Relaxed structures from a DFT study of these cases:
- tris(acetylacetonato)ruthenium adsorbed on hydroxylated monoclinic ZrO2(-111), with 4.5 bridging OH per nm²
- the reaction Ru(acac)3 → RuC15H21O6* (in which its C bonds to the surface's O; Ru(acac)3 = tris(acetylacetonato)ruthenium) on hydroxylated monoclinic ZrO2(-111), with 4.5 bridging OH per nm²
- the reaction O-H* + Ru(acac)3 → O-Ru(acac)2* + Hacac (Ru(acac)3 = tris(acetylacetonato)ruthenium) on hydroxylated monoclinic ZrO2(-111), with 4.5 bridging OH per nm²
- the reaction Ru(acac)3 → Ru(acac)2* + acac* (Ru(acac)3 = tris(acetylacetonato)ruthenium) on hydroxylated monoclinic ZrO2(-111), with 4.5 bridging OH per nm²

They can include metastable forms and reference structures, such as a clean host or a free molecule. Learned potentials proposed many of the starting structures, and made any amorphous part.

A slab (C15H33O84RuZr36, net moment 1 μB), relaxed in r2SCAN+rVV10 with the first 45 atoms held:
169
Lattice="11.9703 0 0 -4.9808 11.1149 0 0 0 32.5" pbc="T T F"
H 0.136 2.003 6.001
H 6.455 5.707 6.001
H 0.808 9.414 6
H 7.439 2.71 6.131
H 1.79 6.416 6.131
H -3.862 10.115 6.135
O -0.314 2.757 6.399
O 6.005 6.461 6.4
O 0.357 10.167 6.4
O 7.946 3.331 6.665
O 2.297 7.037 6.664
O -3.355 10.739 6.665
O 10.665 0.424 7.316
O 5.014 4.129 7.315
O -0.636 7.834 7.316
O 4.15 0.677 7.63
O 8.146 0.699 7.563
Zr 9.684 2.355 7.648
O -1.501 4.382 7.631
O 2.496 4.404 7.561
Zr 4.033 6.059 7.648
O -3.154 8.109 7.562
O 4.819 8.087 7.63
Zr -1.617 9.764 7.648
Zr 3.741 2.632 8.046
Zr -1.91 6.337 8.046
Zr 4.411 10.042 8.046
Zr 6.226 0.108 8.101
Zr 0.575 3.813 8.1
Zr 6.894 7.518 8.101
O 1.75 2.014 8.175
O 8.07 5.719 8.178
O 2.42 9.424 8.178
Zr 0.501 0.4 8.405
Zr 6.821 4.106 8.405
Zr 1.17 7.811 8.405
O 5.89 2.14 8.743
O 0.24 5.845 8.743
O 6.559 9.55 8.743
O -0.659 2.231 9.026
O 5.661 5.936 9.027
O 0.01 9.641 9.027
O 8.57 3.07 9.241
O 2.919 6.775 9.241
O -2.731 10.48 9.24
O 3.798 3.016 9.986
O -1.856 6.713 9.991
O 4.466 10.422 9.987
O 6.684 0.194 10.315
O 1.033 3.902 10.319
O 7.357 7.604 10.32
O 0.24 0.312 10.546
O 6.562 4.022 10.547
O 0.911 7.725 10.544
Zr 5.563 2.029 10.842
Zr -0.092 5.738 10.846
Zr 6.233 9.439 10.844
O 4.246 0.463 11.013
O -1.406 4.17 11.019
O 4.917 7.873 11.012
Zr -0.286 2.34 11.168
Zr 6.041 6.046 11.177
Zr 0.385 9.747 11.167
Zr 8.615 3.56 11.269
Zr 2.971 7.265 11.26
Zr -2.682 10.963 11.26
O 9.739 1.727 11.417
O 4.095 5.434 11.428
O -1.561 9.134 11.416
Zr 8.422 0.16 11.582
Zr 2.775 3.865 11.581
Zr -2.876 7.564 11.595
O 1.776 1.873 11.878
O 8.092 5.579 11.902
O 2.444 9.285 11.884
O 7.299 1.992 12.11
O 1.655 5.705 12.109
O -4 9.401 12.118
O 4.539 2.878 12.433
O -1.099 6.598 12.445
O 5.206 10.294 12.433
O -0.228 2.823 13.195
O 6.107 6.562 13.204
O 0.443 10.237 13.194
O 8.984 3.652 13.402
O 3.343 7.382 13.4
O -2.315 11.067 13.392
O 8.092 0.046 13.688
O 2.44 3.749 13.68
O -3.197 7.459 13.696
Zr 1.521 1.778 14.013
Zr 2.195 9.191 14.027
Zr 7.841 5.491 14.06
O 0.27 0.177 14.28
Zr 7.772 2.083 14.331
O 6.588 3.869 14.273
Zr 2.12 5.79 14.311
O 0.941 7.587 14.284
Zr -3.54 9.488 14.334
Zr 4.6 3.26 14.368
Zr -1.051 6.968 14.39
Zr 5.265 10.667 14.37
O 9.845 1.511 14.782
Zr -1.352 3.534 14.788
O 0.208 5.175 14.849
O 4.18 5.224 14.754
Zr 4.98 7.258 14.787
O -1.468 8.937 14.801
O 6.494 8.908 14.823
Zr -0.681 10.957 14.771
O 5.845 1.473 14.856
O 3.324 1.766 15.102
O -2.307 5.451 15.086
O 3.983 9.182 15.137
O 0.399 2.564 15.777
O 6.694 6.294 15.756
O 1.045 9.97 15.778
O 8.667 3.116 16.042
O 3.021 6.816 16.047
O -2.637 10.591 16.033
H 0.905 3.242 16.238
H 1.562 10.61 16.279
H 1.898 0.258 16.379
H 2.575 7.572 16.446
H 6.636 5.733 16.548
H 8.26 3.806 16.582
H 5.483 2.77 16.834
H 4.45 4.245 16.841
H -0.396 6.167 16.871
H -0.484 7.981 16.934
C 4.838 3.412 17.446
H 6.449 9.305 17.408
C -0.688 7.043 17.458
H -2.471 8.997 17.636
H 4 2.819 17.806
C -2.113 6.931 17.913
C -2.88 8.082 18.044
O 6.692 4.647 18.181
O -2.509 5.733 18.168
H -0.044 7.028 18.344
H -4.356 10.275 18.305
C 6.978 9.393 18.365
C 5.656 3.996 18.555
C 7.786 8.147 18.566
H 10.606 1.847 18.784
O 7.196 7.204 19.185
H 6.242 9.501 19.16
Ru 8.041 5.418 19.518
O 8.806 3.581 19.64
C 10.493 1.98 19.864
C 5.213 3.822 19.869
H 4.308 3.244 19.995
C 9.967 3.361 20.123
H 9.766 1.24 20.202
H -0.521 1.801 20.352
C -1.233 4.284 20.843
O -2.643 6.213 20.811
C 5.768 4.375 21.026
O 6.827 5.08 21.081
H -0.282 3.93 21.217
C -1.586 5.595 21.181
H -0.396 7.324 21.541
C -0.681 6.408 22.062
H 4.221 3.517 22.271
C 5.088 4.17 22.348
H 0.214 5.861 22.351
H 4.777 5.139 22.743
H -1.226 6.708 22.958
H 5.803 3.75 23.057

A slab (C15H33O84RuZr36, net moment 1 μB), relaxed in r2SCAN+rVV10 with the first 45 atoms held:
169
Lattice="11.9703 0 0 -4.9808 11.1149 0 0 0 32.5" pbc="T T F"
H 0.136 2.003 6.001
H 6.455 5.707 6.001
H 0.808 9.414 6
H 7.439 2.71 6.131
H 1.79 6.416 6.131
H -3.862 10.115 6.135
O -0.314 2.757 6.399
O 6.005 6.461 6.4
O 0.357 10.167 6.4
O 7.946 3.331 6.665
O 2.297 7.037 6.664
O -3.355 10.739 6.665
O 10.665 0.424 7.316
O 5.014 4.129 7.315
O -0.636 7.834 7.316
O 4.15 0.677 7.63
O 8.146 0.699 7.563
Zr 9.684 2.355 7.648
O -1.501 4.382 7.631
O 2.496 4.404 7.561
Zr 4.033 6.059 7.648
O -3.154 8.109 7.562
O 4.819 8.087 7.63
Zr -1.617 9.764 7.648
Zr 3.741 2.632 8.046
Zr -1.91 6.337 8.046
Zr 4.411 10.042 8.046
Zr 6.226 0.108 8.101
Zr 0.575 3.813 8.1
Zr 6.894 7.518 8.101
O 1.75 2.014 8.175
O 8.07 5.719 8.178
O 2.42 9.424 8.178
Zr 0.501 0.4 8.405
Zr 6.821 4.106 8.405
Zr 1.17 7.811 8.405
O 5.89 2.14 8.743
O 0.24 5.845 8.743
O 6.559 9.55 8.743
O -0.659 2.231 9.026
O 5.661 5.936 9.027
O 0.01 9.641 9.027
O 8.57 3.07 9.241
O 2.919 6.775 9.241
O -2.731 10.48 9.24
O 3.811 3.056 9.962
O -1.855 6.724 9.994
O 4.472 10.419 9.99
O 6.685 0.191 10.307
O 1.02 3.914 10.305
O 7.358 7.592 10.331
O 0.232 0.305 10.544
O 6.57 4.025 10.548
O 0.92 7.743 10.542
Zr 5.554 2.032 10.828
Zr -0.094 5.753 10.842
Zr 6.234 9.428 10.846
O 4.236 0.456 10.955
O -1.403 4.178 11.027
O 4.921 7.865 11.007
Zr -0.285 2.34 11.158
Zr 6.056 6.026 11.218
Zr 0.376 9.758 11.16
Zr -2.684 10.967 11.246
Zr 8.623 3.577 11.294
Zr 2.979 7.278 11.256
O 9.75 1.727 11.434
O -1.56 9.139 11.437
Zr 2.761 3.875 11.541
O 4.105 5.434 11.466
Zr 8.432 0.165 11.57
Zr -2.888 7.55 11.613
O 1.768 1.888 11.836
O 8.129 5.576 11.935
O 2.446 9.31 11.904
O 7.302 1.977 12.069
O 1.654 5.732 12.093
O -4 9.399 12.116
O 4.421 2.774 12.382
O -1.092 6.62 12.448
O 5.199 10.271 12.45
O -0.22 2.816 13.195
O 6.128 6.635 13.217
O 0.469 10.33 13.185
O 3.35 7.397 13.396
O -2.319 11.086 13.371
O 9.071 3.596 13.467
O 2.466 3.802 13.646
O 8.184 0.165 13.702
O 6.465 3.922 13.677
O -3.202 7.467 13.73
Zr 1.553 1.796 13.987
Zr 2.182 9.248 14.027
O 0.239 0.202 14.21
Zr 7.63 2.188 14.236
Zr 7.818 5.428 14.155
Zr 4.569 3.32 14.282
Zr 2.164 5.839 14.297
O 0.956 7.659 14.285
Zr -3.543 9.513 14.302
Zr -1.06 7.033 14.377
Zr 5.279 10.658 14.383
O 5.805 1.6 14.827
Zr -1.139 3.719 14.805
O 0.226 5.281 14.78
O 4.204 5.253 14.801
Zr 4.989 7.293 14.776
O -1.459 9.002 14.76
O 6.477 8.954 14.831
Zr -0.702 11.002 14.761
O 3.335 1.786 15.076
O -2.262 5.501 15.103
O 3.977 9.215 15.115
O 9.694 1.514 15.281
O 0.575 2.666 15.606
O 7.686 3.77 15.759
O 6.668 6.339 15.781
O 1.053 10.08 15.756
O 3.015 6.867 16.037
O -2.693 10.598 16.007
H 1.559 10.711 16.28
H 1.823 0.228 16.408
H 8.422 3.773 16.395
H 2.546 7.608 16.436
H 0.797 2.92 16.527
H 6.611 5.651 16.456
H 11.404 0.043 16.614
C 9.862 1.691 16.703
O 10.132 3.086 16.813
H -3.037 7.95 16.995
H 7.705 1.877 17.08
H 8.4 0.223 17.208
C 10.977 0.827 17.234
H -1.276 7.962 17.293
C 8.564 1.286 17.41
H 3.1 3.102 17.429
H 3.151 4.871 17.36
C -2.253 7.768 17.735
O 0.718 3.702 18.027
C 3.048 4.012 18.034
O -1.333 5.623 18.055
C -2.353 6.365 18.249
H -4.239 10.314 18.354
C 11.443 0.936 18.499
H 8.672 1.415 18.485
H -2.412 8.492 18.537
Ru -1.183 3.723 18.692
H 3.878 4.03 18.738
C 1.725 4.087 18.734
C 8.42 5.972 18.861
H 7.648 6.728 18.933
C -4.49 11.105 19.06
H 1.401 0.537 19.326
O 11.048 1.873 19.348
H 6.284 3.606 19.342
O 8.886 3.684 19.302
C 8.111 4.696 19.334
C 6.752 4.416 19.908
H 6.107 5.292 19.889
C 1.647 4.559 20.038
H 7.096 10.661 19.981
O -0.691 4.386 20.503
H 2.582 4.848 20.501
C 0.497 4.687 20.838
H 6.859 4.066 20.937
C 0.657 5.206 22.239
H 1.199 6.153 22.24
H -0.319 5.342 22.697
H 1.236 4.498 22.837

A slab (C15H33O84RuZr36, net moment 1 μB), relaxed in r2SCAN+rVV10 with the first 45 atoms held:
169
Lattice="11.9703 0 0 -4.9808 11.1149 0 0 0 32.5" pbc="T T F"
H 0.136 2.003 6.001
H 6.455 5.707 6.001
H 0.808 9.414 6
H 7.439 2.71 6.131
H 1.79 6.416 6.131
H -3.862 10.115 6.135
O -0.314 2.757 6.399
O 6.005 6.461 6.4
O 0.357 10.167 6.4
O 7.946 3.331 6.665
O 2.297 7.037 6.664
O -3.355 10.739 6.665
O 10.665 0.424 7.316
O 5.014 4.129 7.315
O -0.636 7.834 7.316
O 4.15 0.677 7.63
O 8.146 0.699 7.563
Zr 9.684 2.355 7.648
O -1.501 4.382 7.631
O 2.496 4.404 7.561
Zr 4.033 6.059 7.648
O -3.154 8.109 7.562
O 4.819 8.087 7.63
Zr -1.617 9.764 7.648
Zr 3.741 2.632 8.046
Zr -1.91 6.337 8.046
Zr 4.411 10.042 8.046
Zr 6.226 0.108 8.101
Zr 0.575 3.813 8.1
Zr 6.894 7.518 8.101
O 1.75 2.014 8.175
O 8.07 5.719 8.178
O 2.42 9.424 8.178
Zr 0.501 0.4 8.405
Zr 6.821 4.106 8.405
Zr 1.17 7.811 8.405
O 5.89 2.14 8.743
O 0.24 5.845 8.743
O 6.559 9.55 8.743
O -0.659 2.231 9.026
O 5.661 5.936 9.027
O 0.01 9.641 9.027
O 8.57 3.07 9.241
O 2.919 6.775 9.241
O -2.731 10.48 9.24
O 3.796 3.012 9.988
O -1.854 6.717 9.989
O 4.468 10.423 9.989
O 6.686 0.197 10.32
O 1.034 3.9 10.315
O 7.355 7.606 10.318
O 0.242 0.314 10.546
O 6.561 4.02 10.544
O 0.909 7.724 10.548
Zr 5.562 2.031 10.844
Zr -0.089 5.734 10.843
Zr 6.233 9.439 10.843
O 4.247 0.464 11.015
O -1.406 4.168 11.008
O 4.915 7.874 11.012
Zr -0.284 2.34 11.166
Zr 6.035 6.045 11.168
Zr 0.387 9.75 11.177
Zr 8.618 3.557 11.261
Zr 2.966 7.264 11.263
Zr -2.679 10.966 11.264
O 9.742 1.726 11.42
O 4.09 5.432 11.418
O -1.559 9.133 11.42
Zr 8.425 0.158 11.587
Zr 2.774 3.864 11.585
Zr -2.876 7.566 11.587
O 1.777 1.876 11.882
O 8.093 5.579 11.884
O 2.445 9.286 11.884
O 7.303 1.997 12.113
O 1.65 5.695 12.111
O -3.998 9.404 12.112
O 4.544 2.895 12.438
O -1.117 6.574 12.444
O 5.215 10.289 12.442
O -0.218 2.848 13.188
O 6.095 6.54 13.194
O 0.441 10.243 13.203
O 8.984 3.667 13.397
O 3.34 7.361 13.395
O -2.307 11.077 13.397
O 8.101 0.045 13.689
O 2.446 3.752 13.694
O -3.213 7.454 13.692
Zr 1.526 1.776 14.019
Zr 7.846 5.487 14.026
Zr 2.19 9.195 14.033
O 0.936 7.575 14.244
O 0.268 0.18 14.27
Zr 7.76 2.08 14.325
O 6.591 3.888 14.295
Zr 2.117 5.789 14.322
Zr -3.527 9.499 14.318
Zr 4.601 3.257 14.378
Zr -1.049 6.965 14.38
Zr 5.271 10.663 14.377
O 9.851 1.525 14.746
O -1.465 8.93 14.749
O 5.828 1.495 14.807
Zr -1.349 3.544 14.772
O 4.189 5.229 14.785
Zr 4.969 7.24 14.778
Zr -0.662 10.961 14.812
O 0.199 5.191 14.885
O 6.516 8.903 14.873
O 3.315 1.756 15.11
O -2.327 5.464 15.122
O 3.996 9.154 15.104
O 1.081 9.971 15.736
O 0.382 2.564 15.774
O 6.709 6.276 15.776
O 8.674 3.102 16.044
O -2.632 10.525 16.033
O 2.986 6.831 16.052
H 0.88 3.243 16.244
H 7.216 6.944 16.25
H 1.913 0.156 16.462
H 8.215 3.84 16.462
H 2.548 7.591 16.456
H 1.54 10.392 16.482
H 9.802 0.868 16.922
H 3.321 3.263 16.865
H -1.19 8.189 16.898
H 0.09 6.919 17.069
H 4.439 10.251 17.188
H 4.896 3.945 17.325
C -0.575 7.615 17.593
C 9.63 0.089 17.676
C 3.931 3.601 17.709
O 4.983 1.565 18.213
H 3.426 4.439 18.185
H -1.224 7.013 18.234
O 2.349 11.078 18.209
H 10.536 0.01 18.277
C 0.221 8.575 18.43
O -0.166 9.782 18.412
C 8.458 0.494 18.518
C 4.126 2.429 18.625
H 1.526 7.026 19.079
C 1.275 8.07 19.217
Ru 5.729 0.148 19.42
C 8.677 1.419 19.543
H 9.689 1.793 19.626
C 3.363 2.333 19.785
H 2.659 3.132 19.974
C 1.904 8.745 20.258
C 7.744 1.945 20.441
O 6.52 1.597 20.539
O 4.13 0.25 20.641
O 1.674 9.96 20.607
C 3.357 1.253 20.687
H 3.097 7.021 20.779
C 2.909 8.038 21.117
H 3.844 8.602 21.113
H 9.213 3.277 21.306
H 7.55 3.901 21.255
C 8.163 3.011 21.411
H 1.597 1.998 21.699
C 2.363 1.235 21.812
H 1.9 0.25 21.871
H 2.554 8.017 22.149
H 7.975 2.667 22.43
H 2.892 1.399 22.754

A slab (C15H33O84RuZr36, net moment 1 μB), relaxed in r2SCAN+rVV10 with the first 45 atoms held:
169
Lattice="11.9703 0 0 -4.9808 11.1149 0 0 0 32.5" pbc="T T F"
H 0.136 2.003 6.001
H 6.455 5.707 6.001
H 0.808 9.414 6
H 7.439 2.71 6.131
H 1.79 6.416 6.131
H -3.862 10.115 6.135
O -0.314 2.757 6.399
O 6.005 6.461 6.4
O 0.357 10.167 6.4
O 7.946 3.331 6.665
O 2.297 7.037 6.664
O -3.355 10.739 6.665
O 10.665 0.424 7.316
O 5.014 4.129 7.315
O -0.636 7.834 7.316
O 4.15 0.677 7.63
O 8.146 0.699 7.563
Zr 9.684 2.355 7.648
O -1.501 4.382 7.631
O 2.496 4.404 7.561
Zr 4.033 6.059 7.648
O -3.154 8.109 7.562
O 4.819 8.087 7.63
Zr -1.617 9.764 7.648
Zr 3.741 2.632 8.046
Zr -1.91 6.337 8.046
Zr 4.411 10.042 8.046
Zr 6.226 0.108 8.101
Zr 0.575 3.813 8.1
Zr 6.894 7.518 8.101
O 1.75 2.014 8.175
O 8.07 5.719 8.178
O 2.42 9.424 8.178
Zr 0.501 0.4 8.405
Zr 6.821 4.106 8.405
Zr 1.17 7.811 8.405
O 5.89 2.14 8.743
O 0.24 5.845 8.743
O 6.559 9.55 8.743
O -0.659 2.231 9.026
O 5.661 5.936 9.027
O 0.01 9.641 9.027
O 8.57 3.07 9.241
O 2.919 6.775 9.241
O -2.731 10.48 9.24
O 3.795 3.01 9.988
O -1.853 6.716 9.989
O 4.467 10.422 9.985
O 6.683 0.195 10.316
O 1.034 3.898 10.317
O 7.356 7.607 10.321
O 0.244 0.315 10.545
O 6.56 4.022 10.547
O 0.911 7.723 10.546
Zr 5.561 2.032 10.841
Zr -0.087 5.735 10.844
Zr 6.234 9.439 10.843
O 4.246 0.463 11.018
O -1.404 4.169 11.012
O 4.917 7.875 11.018
Zr -0.286 2.34 11.166
Zr 6.036 6.051 11.19
Zr 0.387 9.746 11.166
Zr 8.616 3.564 11.262
Zr 2.972 7.26 11.268
Zr -2.68 10.961 11.261
O 9.74 1.732 11.418
O 4.09 5.429 11.421
O -1.559 9.131 11.417
Zr 8.425 0.163 11.577
Zr 2.773 3.865 11.583
Zr -2.877 7.563 11.587
O 1.776 1.87 11.887
O 8.094 5.582 11.887
O 2.449 9.283 11.88
O 7.301 1.998 12.108
O 1.651 5.698 12.112
O -3.997 9.403 12.119
O 4.542 2.89 12.436
O -1.109 6.579 12.443
O 5.218 10.315 12.423
O -0.223 2.836 13.196
O 6.09 6.533 13.215
O 0.436 10.228 13.192
O 8.985 3.662 13.401
O 3.353 7.359 13.406
O -2.313 11.055 13.4
O 8.093 0.049 13.676
O 2.446 3.754 13.687
O -3.195 7.452 13.691
Zr 1.525 1.778 14.017
Zr 7.836 5.492 14.041
Zr 2.195 9.177 14.014
O 0.932 7.582 14.245
O 0.278 0.178 14.306
Zr 7.77 2.078 14.315
O 6.591 3.862 14.294
Zr 2.125 5.792 14.326
Zr -3.534 9.481 14.333
Zr 4.597 3.263 14.373
Zr -1.049 6.957 14.382
Zr 5.267 10.666 14.361
O 5.843 1.465 14.841
O 9.843 1.518 14.779
Zr -1.352 3.532 14.786
O 4.184 5.21 14.828
O -1.47 8.912 14.829
O 6.493 8.89 14.774
Zr -0.674 10.945 14.776
O 0.209 5.198 14.903
Zr 4.977 7.26 14.862
O 3.325 1.763 15.105
O -2.311 5.448 15.12
O 3.975 9.189 15.093
O 6.736 6.253 15.736
O 0.408 2.578 15.781
O 1.059 9.965 15.769
O 2.983 6.853 16.024
O -2.614 10.584 16.049
O 8.657 3.107 16.054
H 0.916 3.289 16.189
H 1.581 10.608 16.261
H 1.943 0.273 16.372
H 6.463 5.605 16.405
H 8.217 3.849 16.484
H 2.594 7.62 16.461
H 4.778 10.337 16.943
H 6.501 10.923 16.871
H 5.704 2.454 16.993
C 5.762 10.325 17.413
H -2.29 6.415 17.548
O 5.298 8 17.527
H 4.136 1.87 17.609
C 6.202 8.91 17.638
C 4.968 2.546 17.795
O 5.444 4.843 17.85
H 0.875 6.088 17.763
H -3.728 9.463 17.777
C 4.527 3.962 17.988
H -1.89 8.082 18.022
C 7.536 8.666 17.968
H 2.501 3.411 18.265
C 3.198 4.237 18.327
C -2.443 7.188 18.311
C 8.056 7.446 18.398
H 5.645 10.794 18.395
H 5.476 2.247 18.718
C 2.676 5.483 18.692
C 1.19 5.674 18.727
H 0.661 4.732 18.874
O 7.366 6.482 18.886
O 3.361 6.518 19.006
Ru 5.362 6.528 18.972
H -2.067 6.791 19.256
H 0.917 6.386 19.505
O 5.321 8.12 20.17
O 5.4 5.195 20.446
C 5.253 8.024 21.441
C 5.332 5.529 21.678
H 4.297 9.888 21.809
H 6.05 9.945 21.891
C 5.251 6.833 22.177
C 5.178 9.343 22.154
H 4.523 3.695 22.392
H 6.273 3.799 22.485
C 5.351 4.366 22.628
H 5.131 9.229 23.234
H 5.195 6.933 23.252
H 5.277 4.681 23.666

A slab (C15H33O84RuZr36, net moment 1 μB), relaxed in r2SCAN+rVV10 with the first 45 atoms held:
169
Lattice="11.9703 0 0 -4.9808 11.1149 0 0 0 32.5" pbc="T T F"
H 0.136 2.003 6.001
H 6.455 5.707 6.001
H 0.808 9.414 6
H 7.439 2.71 6.131
H 1.79 6.416 6.131
H -3.862 10.115 6.135
O -0.314 2.757 6.399
O 6.005 6.461 6.4
O 0.357 10.167 6.4
O 7.946 3.331 6.665
O 2.297 7.037 6.664
O -3.355 10.739 6.665
O 10.665 0.424 7.316
O 5.014 4.129 7.315
O -0.636 7.834 7.316
O 4.15 0.677 7.63
O 8.146 0.699 7.563
Zr 9.684 2.355 7.648
O -1.501 4.382 7.631
O 2.496 4.404 7.561
Zr 4.033 6.059 7.648
O -3.154 8.109 7.562
O 4.819 8.087 7.63
Zr -1.617 9.764 7.648
Zr 3.741 2.632 8.046
Zr -1.91 6.337 8.046
Zr 4.411 10.042 8.046
Zr 6.226 0.108 8.101
Zr 0.575 3.813 8.1
Zr 6.894 7.518 8.101
O 1.75 2.014 8.175
O 8.07 5.719 8.178
O 2.42 9.424 8.178
Zr 0.501 0.4 8.405
Zr 6.821 4.106 8.405
Zr 1.17 7.811 8.405
O 5.89 2.14 8.743
O 0.24 5.845 8.743
O 6.559 9.55 8.743
O -0.659 2.231 9.026
O 5.661 5.936 9.027
O 0.01 9.641 9.027
O 8.57 3.07 9.241
O 2.919 6.775 9.241
O -2.731 10.48 9.24
O 3.795 3.014 9.988
O -1.853 6.717 9.988
O 4.468 10.424 9.988
O 6.684 0.194 10.316
O 1.036 3.902 10.319
O 7.356 7.606 10.318
O 0.242 0.316 10.545
O 6.561 4.019 10.546
O 0.911 7.725 10.545
Zr 5.56 2.032 10.845
Zr -0.086 5.736 10.845
Zr 6.231 9.441 10.846
O 4.246 0.464 11.011
O -1.402 4.167 11.018
O 4.914 7.875 11.006
Zr -0.283 2.342 11.175
Zr 6.036 6.046 11.168
Zr 0.387 9.75 11.167
Zr 8.622 3.552 11.263
Zr 2.969 7.262 11.261
Zr -2.683 10.97 11.26
O 9.744 1.722 11.423
O 4.092 5.433 11.419
O -1.56 9.139 11.416
Zr 8.424 0.155 11.584
Zr 2.776 3.866 11.589
Zr -2.874 7.571 11.584
O 1.771 1.88 11.886
O 8.101 5.575 11.88
O 2.447 9.286 11.885
O 7.302 1.991 12.107
O 1.653 5.701 12.115
O -3.998 9.406 12.112
O 4.535 2.878 12.441
O -1.107 6.594 12.435
O 5.212 10.29 12.444
O -0.235 2.828 13.213
O 6.102 6.556 13.186
O 0.452 10.241 13.193
O 9 3.648 13.401
O 3.339 7.377 13.394
O -2.309 11.077 13.391
O 8.106 0.052 13.689
O 2.444 3.751 13.696
O -3.209 7.456 13.689
Zr 1.53 1.783 14.031
Zr 7.843 5.48 14.007
Zr 2.198 9.187 14.03
O 6.583 3.883 14.24
O 0.268 0.176 14.254
Zr 7.765 2.082 14.319
Zr 2.119 5.789 14.337
O 0.941 7.588 14.281
Zr -3.536 9.497 14.319
Zr 4.596 3.263 14.382
Zr -1.052 6.964 14.376
Zr 5.271 10.68 14.384
O 4.204 5.233 14.738
O 5.846 1.477 14.842
Zr -1.334 3.548 14.808
O 0.184 5.195 14.834
Zr 4.968 7.257 14.778
O -1.463 8.934 14.759
Zr -0.681 10.949 14.772
O 9.831 1.518 14.854
O 6.514 8.904 14.88
O 3.328 1.753 15.118
O -2.337 5.458 15.095
O 3.996 9.183 15.12
O 0.414 2.554 15.765
O 6.708 6.262 15.766
O 1.048 9.967 15.774
O 8.573 3.152 16.044
O 3.045 6.827 16.017
O -2.643 10.535 16.034
H 7.207 6.925 16.255
H 1.561 10.599 16.29
H 1.893 0.174 16.44
H 0.93 3.098 16.373
H 8.082 3.917 16.366
H 2.579 7.503 16.522
H 5.358 4.339 16.82
H -0.2 7.628 16.791
H 5.017 2.57 16.895
H -1.86 6.902 16.978
C -0.894 7.089 17.448
C 5.337 3.452 17.463
H 6.345 3.246 17.821
H -2.035 4.691 17.756
H 9.725 2.332 17.895
C -0.261 5.835 17.967
C -1.011 4.665 18.105
O 3.217 4.089 18.229
O 0.976 5.973 18.272
H -1.061 7.774 18.285
H 11.129 1.352 18.408
C 10.531 2.239 18.622
C -0.545 3.442 18.634
C 4.363 3.67 18.579
O 0.609 3.26 19.134
H 10.105 2.116 19.622
Ru 1.875 4.764 19.579
H 4.051 8.724 19.738
C 4.757 3.342 19.89
O 3.159 6.251 19.912
H 5.767 2.977 20.014
C 2.895 7.221 20.699
C 3.951 8.289 20.735
O 0.522 5.386 20.909
C 3.938 3.328 21.014
H 4.914 7.84 20.984
O 2.721 3.729 21.058
H 3.72 9.076 21.449
C 1.745 7.354 21.487
C 0.662 6.469 21.57
H -1.411 6.772 21.955
H 1.69 8.237 22.109
H 5.492 2.468 22.245
C 4.455 2.788 22.314
C -0.471 6.77 22.509
H 3.836 1.945 22.625
H -0.346 7.724 23.016
H 4.36 3.555 23.085
H -0.541 5.973 23.253
